DFT results

1. AgHg2InS4 in Cm, monoclinic, (010) face, film 10.3 angstroms in thickness: MS-PBEl calculated lowest direct bandgap 1.151 eV
2. Ag7Cu in Cmmm, orthorhombic, neutral Vac_Ag (next to 12 Ag), cell size N_atoms = 32: LDA (remark: doubtful) density of electronic states g(E) within roughly 0.4 eV on either side of the Fermi level 0.258 states/eV per atom
3. Au2Cu in P-62m, hexagonal, (10-10) face, film 19.5 angstroms in thickness: HSE06 density of electronic states g(E) within roughly 0.2 eV on either side of the Fermi level 0.227 states/eV per atom
4. NbCl3I in C2/m, monoclinic: PBEsol+DMFT maximum long-time d-shell magnetic moment in the paramagnetic phase 0.077 μB, largest equal-time local magnetic moment of any d shell 1.551 μB
5. Pd3Cu7 in P-1, triclinic, Ag_Pd (next to 12 Cu), 1 in every 9 substituted: PET-OMat-S (machine-learned potential) substitutional energy 0.61 eV
6. Cu3N in Pm-3m, cubic, Ti_Cu, 1 in every 24 substituted: SOGGA largest local magnetic moment (spin contribution) 0.582 μB
7. MoRu2Al, (110) film, about 8 Å thick, with Cu for the outermost Ru: HSE06 density of electronic states g(E) within roughly 0.2 eV on either side of the Fermi level 0.417 states/eV per atom
8. L10 AuCu in P4/mmm, Mo substituting for Au, 1 in 16: PBEsol density of electronic states g(E) within roughly 0.4 eV on either side of the Fermi level 0.385 states/eV per atom